First-principles data

Q: What does PBEsol give for BiSbO4 [Cmmm]?
A: The largest Bi–ligand distance in the first coordination shell is 2.389 angstrom.

Q: What does rev-vdW-DF2 give for CoBiO2S [Pmm2]?
A: The largest Bi–ligand distance in the first coordination shell is 2.904 angstrom.